| compound | theory | remark | result |
|---|---|---|---|
| zinc-blende BeTe(110) on top of cubic InP(110) | r²SCAN+rVV10 with HSE06 band edges | - | valence-band edge of BeTe above that of InP 0.03 eV; conduction-band edge of BeTe above that of InP 1.04 eV |
| monoclinic Ta$_2$O$_5$(100) with a cubic YPt$_3$(111) overlayer | r²SCAN+rVV10 | this method failed a lab check: work of separation | work of separation (WoS) 1.39 J m-2 |
| V$_3$Pd/H-terminated diamond(110) contact | r²SCAN with HSE06 band edges | this method failed its lab check | n-SBH 4.81 eV; p-SBH 0.48 eV |
| monolayer MoSSe (S side down) on VTe2 | r²SCAN+rVV10 with HSE06 band edges | this method failed a lab check: a barrier's change between two contacts, against spectra | n-SBH 0.548 eV; p-SBH 1.399 eV |